Simulation summary

1. Hf2 S4 Se1 Te1 Zr1 (space group Cm, #8): rVV10 formation energy referenced to the Cm phases of Hf₂ZrS₅Se and Hf₂ZrTe₅Se 7.284 meV per atom